formula  symmetry  theory  result
SmNiGa2  Cmmm  r2SCAN meta-GGA  rms displacement of Ga along the a axis at 298 K 0.082 Å; u<sub>rms</sub>(Ga) along b at 298 K 0.078 Å; root-mean-square displacement of gallium along the c axis at 298 K 0.103 Å
Gd2TiO5  Pnma  r2SCAN meta-GGA  rms displacement of O along the a axis at 298 K 0.082 Å; u<sub>rms</sub>(O) along b at 298 K 0.075 Å; root-mean-square displacement of oxygen along the c axis at 298 K 0.084 Å
LaAgSb2  P4/nmm  r2SCAN+rVV10  root-mean-square displacement of lanthanum along the c axis at 298 K 0.088 Å; u<sub>rms</sub> of La perpendicular to c at 298 K 0.080 Å; root-mean-square displacement of silver along the c axis at 298 K 0.106 Å; u<sub>rms</sub> of Ag perpendicular to c at 298 K 0.118 Å; root-mean-square displacement of antimony along the c axis at 298 K 0.099 Å; u<sub>rms</sub> of Sb perpendicular to c at 298 K 0.089 Å
AgCoS2  P63/mmc  r2SCAN meta-GGA  root-mean-square displacement of silver along the c axis at 298 K 0.068 Å; u<sub>rms</sub> of Ag perpendicular to c at 298 K 0.182 Å; root-mean-square displacement of cobalt along the c axis at 298 K 0.061 Å; u<sub>rms</sub> of Co perpendicular to c at 298 K 0.067 Å; root-mean-square displacement of sulfur along the c axis at 298 K 0.064 Å; u<sub>rms</sub> of S perpendicular to c at 298 K 0.075 Å
Rb3NpO4(OH)2·3H2O  C2/c  r2SCAN meta-GGA  rms displacement of O along the a axis at 298 K 0.163 Å; u<sub>rms</sub>(O) along b at 298 K 0.167 Å; root-mean-square displacement of oxygen along the c axis at 298 K 0.155 Å; rms displacement of H along the a axis at 298 K 0.183 Å; u<sub>rms</sub>(H) along b at 298 K 0.197 Å; root-mean-square displacement of hydrogen along the c axis at 298 K 0.178 Å
lithium strontium orthosilicate (Li<sub>2</sub>SrSiO<sub>4</sub>)  P3<sub>1</sub>21, trigonal  r2SCAN meta-GGA  root-mean-square displacement of lithium along the c axis at 298 K 0.098 Å; u<sub>rms</sub> of Li perpendicular to c at 298 K 0.101 Å; root-mean-square displacement of strontium along the c axis at 298 K 0.073 Å; u<sub>rms</sub> of Sr perpendicular to c at 298 K 0.080 Å; root-mean-square displacement of silicon along the c axis at 298 K 0.061 Å; u<sub>rms</sub> of Si perpendicular to c at 298 K 0.065 Å
KLaSi(CN<sub>2</sub>)<sub>4</sub>  P2<sub>1</sub>2<sub>1</sub>2, orthorhombic  r2SCAN meta-GGA  rms displacement of K along the a axis at 298 K 0.132 Å; u<sub>rms</sub>(K) along b at 298 K 0.183 Å; root-mean-square displacement of potassium along the c axis at 298 K 0.215 Å; rms displacement of La along the a axis at 298 K 0.098 Å; u<sub>rms</sub>(La) along b at 298 K 0.078 Å; root-mean-square displacement of lanthanum along the c axis at 298 K 0.085 Å
C<sub>2</sub>H<sub>10</sub>N<sub>2</sub>O<sub>12</sub>S<sub>4</sub>Zn<sub>3</sub>  C2/c, monoclinic  r2SCAN+rVV10  rms displacement of Zn along the a axis at 298 K 0.138 Å; u<sub>rms</sub>(Zn) along b at 298 K 0.120 Å; root-mean-square displacement of zinc along the c axis at 298 K 0.131 Å; rms displacement of C along the a axis at 298 K 0.135 Å; u<sub>rms</sub>(C) along b at 298 K 0.126 Å; root-mean-square displacement of carbon along the c axis at 298 K 0.123 Å
Ge2SeS  Pmc21  r2SCAN+rVV10  rms displacement of S along the a axis at 298 K 0.104 Å; u<sub>rms</sub>(S) along b at 298 K 0.126 Å; root-mean-square displacement of sulfur along the c axis at 298 K 0.117 Å
Tb<sub>2</sub>Co(SO<sub>4</sub>)<sub>2</sub>(TeO<sub>3</sub>)<sub>2</sub>  P-1, triclinic  r2SCAN+U  rms displacement of Te along the a axis at 298 K 0.078 Å; u<sub>rms</sub>(Te) along b at 298 K 0.086 Å; root-mean-square displacement of tellurium along the c axis at 298 K 0.081 Å; rms displacement of S along the a axis at 298 K 0.093 Å; u<sub>rms</sub>(S) along b at 298 K 0.079 Å; root-mean-square displacement of sulfur along the c axis at 298 K 0.078 Å
SrCO3  P21/m  r2SCAN meta-GGA  rms displacement of O along the a axis at 298 K 0.112 Å; u<sub>rms</sub>(O) along b at 298 K 0.107 Å; root-mean-square displacement of oxygen along the c axis at 298 K 0.143 Å
LaInS<sub>3</sub>  Pnma, orthorhombic  r2SCAN meta-GGA  rms displacement of S along the a axis at 298 K 0.092 Å; u<sub>rms</sub>(S) along b at 298 K 0.089 Å; root-mean-square displacement of sulfur along the c axis at 298 K 0.090 Å
NiS<sub>6</sub>F<sub>2</sub>  C2/m, monoclinic  r2SCAN+rVV10  rms displacement of F along the a axis at 298 K 0.195 Å; u<sub>rms</sub>(F) along b at 298 K 0.129 Å; root-mean-square displacement of fluorine along the c axis at 298 K 0.256 Å
NiIn<sub>2</sub>SnO<sub>6</sub>  R3, rhombohedral  r2SCAN+U  root-mean-square displacement of nickel along the c axis at 298 K 0.071 Å; u<sub>rms</sub> of Ni perpendicular to c at 298 K 0.065 Å; root-mean-square displacement of indium along the c axis at 298 K 0.069 Å; u<sub>rms</sub> of In perpendicular to c at 298 K 0.062 Å; root-mean-square displacement of tin along the c axis at 298 K 0.061 Å; u<sub>rms</sub> of Sn perpendicular to c at 298 K 0.057 Å
Bi<sub>2</sub>NiO<sub>6</sub>  Pnnm, orthorhombic  r2SCAN+U  rms displacement of Bi along the a axis at 298 K 0.069 Å; u<sub>rms</sub>(Bi) along b at 298 K 0.057 Å; root-mean-square displacement of bismuth along the c axis at 298 K 0.063 Å; rms displacement of Ni along the a axis at 298 K 0.084 Å; u<sub>rms</sub>(Ni) along b at 298 K 0.058 Å; root-mean-square displacement of nickel along the c axis at 298 K 0.069 Å
Ba3Sr2CaTe6  C2/m  r2SCAN+rVV10  rms displacement of Ba along the a axis at 298 K 0.111 Å; u<sub>rms</sub>(Ba) along b at 298 K 0.108 Å; root-mean-square displacement of barium along the c axis at 298 K 0.111 Å; rms displacement of Sr along the a axis at 298 K 0.110 Å; u<sub>rms</sub>(Sr) along b at 298 K 0.109 Å; root-mean-square displacement of strontium along the c axis at 298 K 0.108 Å
CaAg<sub>2</sub>  Imma, orthorhombic  r2SCAN meta-GGA  rms displacement of Ca along the a axis at 298 K 0.128 Å; u<sub>rms</sub>(Ca) along b at 298 K 0.112 Å; root-mean-square displacement of calcium along the c axis at 298 K 0.125 Å; rms displacement of Ag along the a axis at 298 K 0.119 Å; u<sub>rms</sub>(Ag) along b at 298 K 0.148 Å; root-mean-square displacement of silver along the c axis at 298 K 0.124 Å
CsAlF<sub>4</sub>·2H<sub>2</sub>O  C2/c, monoclinic  r2SCAN meta-GGA  rms displacement of Cs along the a axis at 298 K 0.150 Å; u<sub>rms</sub>(Cs) along b at 298 K 0.135 Å; root-mean-square displacement of cesium along the c axis at 298 K 0.155 Å; rms displacement of Al along the a axis at 298 K 0.097 Å; u<sub>rms</sub>(Al) along b at 298 K 0.124 Å; root-mean-square displacement of aluminum along the c axis at 298 K 0.107 Å
BaIn<sub>2</sub>Te<sub>2</sub>S<sub>2</sub>  Cccm, orthorhombic  r2SCAN+rVV10  rms displacement of Te along the a axis at 298 K 0.120 Å; u<sub>rms</sub>(Te) along b at 298 K 0.151 Å; root-mean-square displacement of tellurium along the c axis at 298 K 0.111 Å; rms displacement of S along the a axis at 298 K 0.123 Å; u<sub>rms</sub>(S) along b at 298 K 0.128 Å; root-mean-square displacement of sulfur along the c axis at 298 K 0.132 Å
Ba3Se2S  C2/c  r2SCAN+rVV10  rms displacement of Ba along the a axis at 298 K 0.103 Å; u<sub>rms</sub>(Ba) along b at 298 K 0.104 Å; root-mean-square displacement of barium along the c axis at 298 K 0.103 Å; rms displacement of Se along the a axis at 298 K 0.106 Å; u<sub>rms</sub>(Se) along b at 298 K 0.107 Å; root-mean-square displacement of selenium along the c axis at 298 K 0.107 Å
zirconium triselenide (ZrSe<sub>3</sub>)  P2<sub>1</sub>/m, monoclinic  r2SCAN+rVV10  rms displacement of Zr along the a axis at 298 K 0.092 Å; u<sub>rms</sub>(Zr) along b at 298 K 0.072 Å; root-mean-square displacement of zirconium along the c axis at 298 K 0.090 Å; rms displacement of Se along the a axis at 298 K 0.097 Å; u<sub>rms</sub>(Se) along b at 298 K 0.102 Å; root-mean-square displacement of selenium along the c axis at 298 K 0.110 Å
Ag<sub>2</sub>HgSnS<sub>4</sub>  I-42m, tetragonal  r2SCAN+rVV10  root-mean-square displacement of sulfur along the c axis at 298 K 0.151 Å; u<sub>rms</sub> of S perpendicular to c at 298 K 0.159 Å
Ba<sub>3</sub>Hf<sub>2</sub>TiO<sub>9</sub>  P-3m1, trigonal  r2SCAN meta-GGA  root-mean-square displacement of oxygen along the c axis at 298 K 0.082 Å; u<sub>rms</sub> of O perpendicular to c at 298 K 0.082 Å
Sr<sub>2</sub>BiRuO<sub>6</sub>  P2<sub>1</sub>/c, monoclinic  r2SCAN meta-GGA  rms displacement of Sr along the a axis at 298 K 0.097 Å; u<sub>rms</sub>(Sr) along b at 298 K 0.093 Å; root-mean-square displacement of strontium along the c axis at 298 K 0.097 Å; rms displacement of Bi along the a axis at 298 K 0.086 Å; u<sub>rms</sub>(Bi) along b at 298 K 0.083 Å; root-mean-square displacement of bismuth along the c axis at 298 K 0.086 Å
orthorhombic Dy<sub>2</sub>TiO<sub>5</sub>  -  r2SCAN meta-GGA  rms displacement of Dy along the a axis at 298 K 0.066 Å; u<sub>rms</sub>(Dy) along b at 298 K 0.059 Å; root-mean-square displacement of dysprosium along the c axis at 298 K 0.064 Å; rms displacement of Ti along the a axis at 298 K 0.058 Å; u<sub>rms</sub>(Ti) along b at 298 K 0.059 Å; root-mean-square displacement of titanium along the c axis at 298 K 0.059 Å
TbMgNi  Cmcm  r2SCAN meta-GGA  rms displacement of Ni along the a axis at 298 K 0.106 Å; u<sub>rms</sub>(Ni) along b at 298 K 0.113 Å; root-mean-square displacement of nickel along the c axis at 298 K 0.098 Å
Sr<sub>3</sub>Fe<sub>3</sub>NbSi<sub>2</sub>O<sub>14</sub>  P321, trigonal  r2SCAN+U  root-mean-square displacement of silicon along the c axis at 298 K 0.079 Å; u<sub>rms</sub> of Si perpendicular to c at 298 K 0.085 Å; root-mean-square displacement of oxygen along the c axis at 298 K 0.106 Å; u<sub>rms</sub> of O perpendicular to c at 298 K 0.116 Å
alpha-NaTiO(PO<sub>4</sub>)  -  r2SCAN meta-GGA  rms displacement of Na along the a axis at 298 K 0.146 Å; u<sub>rms</sub>(Na) along b at 298 K 0.083 Å; root-mean-square displacement of sodium along the c axis at 298 K 0.204 Å; rms displacement of Ti along the a axis at 298 K 0.071 Å; u<sub>rms</sub>(Ti) along b at 298 K 0.071 Å; root-mean-square displacement of titanium along the c axis at 298 K 0.062 Å
YbGa2  P63/mmc  r2SCAN meta-GGA  root-mean-square displacement of ytterbium along the c axis at 298 K 0.085 Å; u<sub>rms</sub> of Yb perpendicular to c at 298 K 0.091 Å; root-mean-square displacement of gallium along the c axis at 298 K 0.107 Å; u<sub>rms</sub> of Ga perpendicular to c at 298 K 0.082 Å
KSmTe2  R-3m  r2SCAN+rVV10  root-mean-square displacement of potassium along the c axis at 298 K 0.129 Å; u<sub>rms</sub> of K perpendicular to c at 298 K 0.144 Å; root-mean-square displacement of samarium along the c axis at 298 K 0.118 Å; u<sub>rms</sub> of Sm perpendicular to c at 298 K 0.102 Å; root-mean-square displacement of tellurium along the c axis at 298 K 0.109 Å; u<sub>rms</sub> of Te perpendicular to c at 298 K 0.107 Å
hexagonal perovskite Ba<sub>3</sub>MgIr<sub>2</sub>O<sub>9</sub>  -  r2SCAN meta-GGA  root-mean-square displacement of oxygen along the c axis at 298 K 0.087 Å; u<sub>rms</sub> of O perpendicular to c at 298 K 0.087 Å
BaSrMg<sub>2</sub>Si<sub>2</sub>  P4mm, tetragonal  r2SCAN meta-GGA  root-mean-square displacement of silicon along the c axis at 298 K 0.103 Å; u<sub>rms</sub> of Si perpendicular to c at 298 K 0.093 Å